First-principles data

formula	symmetry	case	method	remark	result
(100)-oriented CaO with a clean surface	-	reaction Ca* + TiF4(g) → [1 Ti in Ca's place, with 2 F adsorbed]* + CaF2(g) at a top Ca atom (originally bonded to 5 O), simulation cell with a 1.37 nm² cross-section parallel to the surface	rev-vdW-DF2//r2SCAN+rVV10	not checked against measurements	energy of reaction for the conversion -0.08 eV
product complex of the gas-phase abstraction Rh(EtCp)(CO)2 + O → Rh(cyclo[C(CH2CH2)CHCHCHCH])(CO)2 + OH	-	spin triplet	ωB97X-D3(BJ)	-	scissile C–H bond distance 4.19 Å; C-H Mayer bond order (bond broken by the reaction) 0.00; r(O–H) for the bond made in the reaction 0.97 Å; O–H Mayer BO (bond made in the reaction) 0.97
H-terminated Si(111)	-	reaction SiH3CH3(g) + H* → SiH2CH3* + H2(g) (exchange with a surface group; the two bonds swap partners) at a surface Si atom, cell cross-section 1.15 nm² parallel to the surface	rev-vdW-DF2//r2SCAN+rVV10	not checked against measurements	reactant adsorption energy (negative if bound) -0.18 eV; energy of the separated products relative to the separated reactants -0.26 eV; reaction energy excluding product desorption (separated reactants to adsorbed products) -0.30 eV; ΔE_des of the gaseous product 0.04 eV
bare (1-102)-oriented α-Al2O3 substrate	-	ordered monolayer of the carboxylic acid C13H26O2 (R-COOH → RCOO* + H*, R = dodecyl, H* on a surface anion), surface density 2.74 molecules per nm², 2 in each cell	rev-vdW-DF2	this kind of calculation missed its lab check; such tilts were far too large	mean tilt angle θ of the tails relative to the surface normal 61.5 °
R3m InGaZnO4 with Zr substituted for 4% of the In atoms (4.9×10²⁰ cm⁻³)	-	crystalline, separate Ga and Zn layers, periodic dopants (q = 0), undoped r2SCAN cell, w/o SOC	r²SCAN	the same calculation in HSE06 missed its lab check	rigid-band optical mass m*_opt along c of the undoped crystal at matched electron density 0.355 m0; in-plane (⊥ c) electron optical mass for the rigid-band host at equal carrier concentration 0.354 m0
CuInP2S6-type monolayer of CuGaP2Se6 at the transition state of uniform reversal with its dipole like the polar form's	-	dipole up, D/ε0 applied along the layer normal, positive up, atoms held in place	LDA	not checked against measurements	energy relative to its polar form at -2 V/nm 17.52 meV per 10-atom cell; energy relative to its polar form at -1 V/nm 19.78 meV per 10-atom cell; energy relative to its polar form at -0.4 V/nm 21.18 meV per 10-atom cell; energy relative to its polar form at 0 V/nm 22.13 meV per 10-atom cell; energy relative to its polar form at 0.4 V/nm 23.09 meV per 10-atom cell; energy relative to its polar form at 1 V/nm 24.57 meV per 10-atom cell
Ge(100)-(2×1), with one H on each dimer atom	-	etch step (*Ge)2(*GeH)Ge• + CH2F2(g) → (*Ge)2(*GeH)GeF + CH2F(g) (the dangling bond taking F from CH2F2), 1.28 nm² cell	r2SCAN+rVV10	-	change in surface-normal dipole per cell at the TS vs. the pre-reaction surface (outward positive) 0.31 e Å; TS Hirshfeld charge (reacting Ge atom) 0.11 e; TS Hirshfeld charge (reacting C atom) 0.11 e; TS Hirshfeld charge (reacting F atom) -0.19 e; outward dipole difference per cell, μ_final − μ_initial, between the surfaces after and before the step, with any gaseous product desorbed -0.20 e Å
reaction of gaseous MoO2Cl2 with 5/2 equivalents of gaseous SiH4 to give solid MoSi2, 1/2 SiCl4(g), 3 H2(g) and 2 H2O(g)	-	-	ωB97M-V with measured sublimation enthalpies and rev-vdW-DF2's formation energy of the solid	this method missed its lab check	Δ_rH(298 K) -4.54 eV
monoclinic ZrO2	-	complex of nitrogen at the oxygen position and nitrogen at the oxygen position, charge +2, spin 1, on the O site with 3 Zr at a mean 2.09 Å and the O site with 3 Zr at a mean 2.09 Å, about C1 symmetry, nucleus: Zr with 6 O at 2.03 to 2.31 Å and 1 N at 2.35 Å, 3.13 Å from the atom with the most spin	DD-PBE0 on HSE06 geometries	the ground state is unsure	⁹¹Zr quadrupole coupling constant C_Q -30.0 MHz; Voronoi atomic spin population ρ 0.052 electrons
monoclinic InGaZnO4	P2/m	complex of a zinc vacancy defect and tin at the indium position, cation-ordered structure, In site coordinated by 6 O, average distance 2.19 Å, total magnetic moment 1 μB for q = 0 and 0 μB for q = -1	HSE	one charge is never the lowest (negative U); such values missed their lab check	emission FWHM at 0 K for electron capture in charge state 0 0.49 eV
TiN(111)/monoclinic HfO2(001)/TiN(111) capacitor	-	interstitial N (1.4 Å outside the electrode's outer plane; nearest its centre are N at 0.0 Å, Ti at 2.1 Å and Hf at 2.1 Å) in a stack	PBEsol on r2SCAN geometries	atoms' shifts narrowly missed their lab check; one small model of the interface	initial-state contribution to the defect-induced Ti 2p binding-energy shift of an atom 2.1 Å from the defect's center 0.13 eV; initial-state contribution to the defect-induced Hf 4f binding-energy shift of an atom 2.1 Å from the defect's center 0.12 eV; initial-state contribution to the defect-induced Hf 4f binding-energy shift of an atom 2.2 Å from the defect's center 0.10 eV; initial-state contribution to the defect-induced Ti 2p binding-energy shift of an atom 2.2 Å from the defect's center 0.14 eV; initial-state contribution to the defect-induced Ti 2p binding-energy shift of an atom 2.3 Å from the defect's center 0.17 eV; initial-state contribution to the defect-induced O 1s binding-energy shift of an atom 2.7 Å from the defect's center -0.18 eV
a single Sn adatom on Zr(0001)	-	-	r2SCAN+rVV10	this method missed its lab check on metal adatoms; the slab's magnetism may be an artefact	adatom adsorption energy E_ads (gas-phase atom as zero, negative if bound) -4.396 eV
CH2C(O)CHC(CH)O* → CH2CCHC(CH)O* + O* on Al/Ru-terminated RuAl(110)	-	-	harmonic transition-state theory on RPBE//rev-vdW-DF2	-	log10(k_1/s⁻¹), forward step, T = 200 °C 3.6; log10(k_1/s⁻¹), forward step, T = 300 °C 5.2; log10(k_1/s⁻¹), forward step, T = 400 °C 6.4; log10(k_rev/s⁻¹) at 300 °C, per site at unit coverages 2.9
interstitial H atom near the interface of Al2SiO5 with GaN(0001)	-	2.8 Å into amorphous Al2SiO5 from interface 2 (N face, (000-1), of GaN against Al2SiO5), bonded to 1 O at charge +1 and to 1 Al at charge -1, E_F at the GaN VBM, vs. H2 molecules	r²SCAN	one site in one model; not converged with the cell's size; not checked against measurements	E^f (q = -1) 3.32 eV
aqueous conversion of [Mn(C2H8N2)(OH)(H2O)2]⁺ (distorted trigonal bipyramidal, sextet, ligand bound by 2 amine N) to [Mn(C2H8N2)(OH)(H2O)4]⁺ (octahedral, sextet, ligand bound by 1 amine N)	-	balanced by liquid water; ligand, in any protonation state: ethylenediamine	ωB97M-V/SMD//B3LYP-D4 with no outer waters	not checked against measurements	change in standard Gibbs free energy at 25 °C 24.6 kJ/mol
reaction Rh(cod)(Cp)* → Rh(cyclo[CCH2CH2CHCHCH2CH2CH])(Cp)* + H* on Rh(211) precovered with 11.2 H per nm²	-	1.78 nm² cell, cod: 1,5-cyclooctadiene	harmonic transition-state theory on optB88-vdW//rev-vdW-DF2	the same calculation in rev-vdW-DF2 missed its lab check on clean surfaces' barriers; the barrier may be too high, as the path starts above the reactants' lowest state; may be too fast, as any rise to the separated fragments isn't counted	log10 of the probability of reaction per impinging gas molecule at 300 °C, provided the layer does not block it 0.0
Zr(NMe2)4 adsorbed on bare GaAs(110)	-	coverage 0.74 per nm², intact	rev-vdW-DF2//r2SCAN+rVV10	the same calculation in r2SCAN+rVV10 missed its lab check	adsorption energy E_ads (negative = exothermic) -1.61 eV
(001)-oriented polar orthorhombic Hf0.5Zr0.5O2 film (space group Pca2_1) between two short-circuited RuAl(110) electrodes	-	8 cation planes thick, ordered alloy, CsCl-type RuAl strained to fit the film, abrupt single-domain model, polarization counted from cubic fluorite, with 1/2 O removed and 1/2 N added for each outermost cation at its top interface, polarized toward the top interface, at the interface that the polarization points away from	r2SCAN+rVV10	not checked against measurements	interfacial separation (outermost film cations to first electrode plane) 2.72 Å; corrugation of the electrode plane nearest the film 0.27 Å; QTAIM charge per unit area on the closer half of the electrode 3.96 e/nm²; average Bader charge of the film's outermost O atoms -1.39 e; maximum height of the film's O atoms above its outermost cation plane 1.56 Å
TiSi2O6 (amorphous)	-	one N2 molecule	r2SCAN on r2SCAN+rVV10 geometries	not checked against measurements; a learned potential made the glass	insertion energy at the most favorable site (from the gas phase, negative when bound, median across 5 cells) -0.07 eV
interstitial Nb in a-SiN:H with 20 at.% H	-	q = 0 e, averaged over the simulation cells	PBEsol on r2SCAN geometries	not checked against measurements; the glass is a bond-switching model; a lower path may be missing; charge or spin leaves the guest in some cells; an electronic state is unsure	overall barrier to travel 10 Å from the most stable position 3.70 eV
Na adatom on single-layer 1T-HfS2	-	-	r2SCAN+rVV10	may depend on the cell and k-mesh	adatom–S bond length (shortest) at the lowest-barrier diffusion transition state 2.68 Å; adatom height at the transition state of the easiest hop, relative to the clean surface's outermost atom 1.93 Å; q_Bader(TS), lowest-barrier hop 0.91 e; abs(m_s) of the adatom from Hirshfeld partitioning, saddle point of the lowest-barrier hop 0.00 μ_B
the reaction CH3NC* → CH3N* + C* on Sc/Si-terminated ScSi(010) (axes c < a < b)	-	-	optB88-vdW//rev-vdW-DF2	the same calculation in rev-vdW-DF2 missed its lab check	activation energy from the adsorbed reactant 1.15 eV
layered hexagonal (held flat) AlN with Y on 8.33% of the cation sites	-	clamped to the wurtzite phase's (0001) plane at +3% biaxial strain, one quasi-random Al44Y4N48 cell	r2SCAN+rVV10	not checked against measurements	total energy relative to the wurtzite-structure film 207.9 meV per formula unit
wurtzite AlN	P63mc	As on N's site, charge +2, 2 unpaired electrons	HSE06 (partly with r2SCAN force constants) + T-matrix	not checked against measurements; the defect's scattering is probably a little low; a charged defect's resonance can depend on the cell's size; leaves out scattering by the defect's spin or reorientation; rough, as its electronic state depends on the k-points	lowest resonant phonon-scattering frequency, sharp or broad, from the scattering phase shifts 2.8 THz